How well do first-principles methods describe Rh2Si (Pnma)?

Density: calculated: r²SCAN+rVV10 9.95 g/cm³; r²SCAN 9.86 g/cm³; GGA-PBE 9.65 g/cm³ | expt.: 9.899 g/cm³ (PbCl2 type, X-ray density); 9.9 g/cm³ (α-Co2Si type)
Melting point: calculated: PET-MAD, by thermodynamic integration, by a universal potential 1824 K | expt.: 1622 °C, or 1895 K; 1650 °C, or 1923 K (congruent)